* the gas-phase dissociative electron attachment e⁻ + GaFCl → GaF + Cl⁻: CCSD(T)//ωB97X-D3(BJ) (remark: not checked against measurements) reaction threshold energy from thermochemistry at 0 K -1.73 eV
* the gas-phase ion-pair formation e⁻ + TaI2 → TaI⁺ + I⁻ + e⁻: CCSD(T)//ωB97X-D3(BJ) (remark: not checked against measurements; a ground state's spin is unsure) reaction threshold energy from thermochemistry at 0 K 7.92 eV